Simulation summary

amorphous multicomponent oxide with In, Ga and Zn cations in a mole ratio of 2:1:1, O atom (of a hydroxyl; neighbours In at 2.17 Å (which has 5 O), In at 2.29 Å (6 O), In at 2.37 Å (6 O); H at 0.986 Å; 0.99 Å from the defect) at interstitial H (charge +1; as a hydroxyl; nearest metals In at 2.5 Å, Ga at 2.7 Å, In at 2.7 Å, In at 2.8 Å and In at 3.1 Å), broadened by 1 eV, energy scale aligned to the experimental peak of ZnO / r2SCAN with half a core hole (remark: such values missed their lab check; a learned potential made the glass) / onset of the O K-edge absorption (where the cross-section reaches 0.25 Mb): 533.13 eV / centroid of the O K-edge absorption (over 528 to 548 eV): 539.83 eV / peak energy of the O K-edge absorption (1st of 3 peaks): 535.2 eV / peak energy of the O K-edge absorption (2nd of 3 peaks): 540.2 eV / peak energy of the O K-edge absorption (3rd of 3 peaks): 546.3 eV
amorphous In-Ga oxide (In:Ga = 3:1), O atom (neighbours Ga at 1.88 Å (which has 4 O), Ga at 1.94 Å (5 O), In at 2.12 Å (5 O); 2.93 Å from the defect) at an O vacancy (charge 0; the missing O was bonded to 3 In and 1 Ga; nearest metals Ga at 1.6 Å, In at 1.9 Å, In at 2.4 Å, In at 2.5 Å and In at 3.7 Å), 1 eV broadening, energy scale calibrated to ZnO's measured peak / r2SCAN with a full core hole (remark: such values missed their lab check; a learned potential made the glass) / onset of the O K-edge absorption (where the cross-section reaches 0.25 Mb): 531.44 eV / centroid of the O K-edge absorption (over 528 to 548 eV): 539.17 eV / peak energy of the O K-edge absorption (1st of 5 peaks): 532.9 eV / peak energy of the O K-edge absorption (2nd of 5 peaks): 534.7 eV / peak energy of the O K-edge absorption (3rd of 5 peaks): 539.7 eV / peak energy of the O K-edge absorption (4th of 5 peaks): 541.6 eV
a-InZnO (In:Zn = 1:3), O atom (neighbours Zn at 1.95 Å (which has 4 O), Zn at 2.00 Å (4 O), Zn at 2.02 Å (4 O), Zn at 2.12 Å (3 O); 3.7 Å from the defect) at an O vacancy (charge 0; the missing O was bonded to 2 In and 2 Zn; nearest metals In at 1.4 Å, Zn at 2.1 Å, In at 2.7 Å, Zn at 3.2 Å and Zn at 3.3 Å), broadened by 1 eV, energy scale aligned to the experimental peak of ZnO / LAK with a full core hole on r2SCAN geometries (remark: such values missed their lab check; a learned potential made the glass; includes a lasting rearrangement of the glass) / onset of the O K-edge absorption (where the cross-section reaches 0.25 Mb): 531.79 eV / centroid of the O K-edge absorption (over 528 to 548 eV): 538.12 eV / peak energy of the O K-edge absorption (1st of 2 peaks): 535.5 eV / peak energy of the O K-edge absorption (2nd of 2 peaks): 543.7 eV
amorphous In-Ga-Zn oxide (In:Ga:Zn = 1:1:4), O atom (neighbours Ga at 1.88 Å (which has 5 O), Zn at 1.93 Å (4 O), In at 2.06 Å (5 O)), defect-free, quenched sample 1, 1 eV broadening, energy scale calibrated to ZnO's measured peak / LAK with a full core hole on r2SCAN geometries (remark: such values missed their lab check; a learned potential made the glass) / onset of the O K-edge absorption (where the cross-section reaches 0.25 Mb): 531.54 eV / centroid of the O K-edge absorption (over 528 to 548 eV): 538.81 eV / peak energy of the O K-edge absorption (1st of 3 peaks): 533.3 eV / peak energy of the O K-edge absorption (2nd of 3 peaks): 535.9 eV / peak energy of the O K-edge absorption (3rd of 3 peaks): 537.3 eV
amorphous multicomponent oxide with In, Ga and Zn cations in a mole ratio of 5:1:3, O atom (of a hydroxyl; neighbours Zn at 2.25 Å (which has 5 O), In at 2.33 Å (6 O), In at 2.48 Å (5 O); H at 0.969 Å; 0.97 Å from the defect) at interstitial H (charge +1; as a hydroxyl; nearest metals Zn at 2.6 Å, In at 2.8 Å, Zn at 2.8 Å, In at 2.9 Å and Ga at 3.0 Å), broadened by 1 eV, energy scale aligned to the experimental peak of ZnO / r2SCAN with half a core hole (remark: such values missed their lab check; a learned potential made the glass; includes a lasting rearrangement of the glass) / onset of the O K-edge absorption (where the cross-section reaches 0.25 Mb): 532.89 eV / centroid of the O K-edge absorption (over 528 to 548 eV): 539.51 eV / peak energy of the O K-edge absorption (1st of 3 peaks): 535.0 eV / peak energy of the O K-edge absorption (2nd of 3 peaks): 538.5 eV / peak energy of the O K-edge absorption (3rd of 3 peaks): 543.7 eV
amorphous multicomponent oxide with In, Ga and Zn cations in a mole ratio of 3:1:1, O atom (neighbours In at 2.01 Å (which has 5 O), In at 2.08 Å (6 O), In at 2.16 Å (5 O); 2.69 Å from the defect) at an O vacancy (charge +2; the missing O was bonded to 2 In and 2 Zn; nearest metals Zn at 2.2 Å, In at 2.4 Å, In at 2.5 Å, Zn at 2.7 Å and Ga at 3.4 Å), broadened by 1 eV, energy scale aligned to the experimental peak of ZnO / r2SCAN with a full core hole (remark: such values missed their lab check; a learned potential made the glass) / onset of the O K-edge absorption (where the cross-section reaches 0.25 Mb): 531.25 eV / centroid of the O K-edge absorption (over 528 to 548 eV): 538.39 eV / peak energy of the O K-edge absorption (1st of 4 peaks): 532.8 eV / peak energy of the O K-edge absorption (2nd of 4 peaks): 537.3 eV / peak energy of the O K-edge absorption (3rd of 4 peaks): 540.4 eV / peak energy of the O K-edge absorption (4th of 4 peaks): 546.0 eV
amorphous-phase InGaZnO4, O atom (neighbours Ga at 1.95 Å (which has 4 O), In at 2.15 Å (5 O), In at 2.20 Å (5 O), In at 2.31 Å (5 O)), pristine, quenched model 1, 1 eV broadening, energies calibrated against the measured ZnO peak / LAK with a full core hole on r2SCAN geometries (remark: such values missed their lab check; a learned potential made the glass) / onset of the O K-edge absorption (where the cross-section reaches 0.25 Mb): 532.11 eV / centroid of the O K-edge absorption (over 528 to 548 eV): 538.48 eV / peak energy of the O K-edge absorption (1st of 3 peaks): 533.6 eV / peak energy of the O K-edge absorption (2nd of 3 peaks): 541.8 eV / peak energy of the O K-edge absorption (3rd of 3 peaks): 545.7 eV
amorphous multicomponent oxide with In, Ga and Zn cations in a mole ratio of 3:1:2, O atom (neighbours Zn at 1.90 Å (which has 4 O), In at 2.05 Å (5 O), In at 2.06 Å (6 O)), pristine, quenched model 1, 1 eV broadening, energies calibrated against the measured ZnO peak / r2SCAN with a full core hole (remark: such values missed their lab check; a learned potential made the glass) / onset of the O K-edge absorption (where the cross-section reaches 0.25 Mb): 531.63 eV / centroid of the O K-edge absorption (over 528 to 548 eV): 538.46 eV / peak energy of the O K-edge absorption (1st of 5 peaks): 533.7 eV / peak energy of the O K-edge absorption (2nd of 5 peaks): 537.3 eV / peak energy of the O K-edge absorption (3rd of 5 peaks): 539.4 eV / peak energy of the O K-edge absorption (4th of 5 peaks): 542.0 eV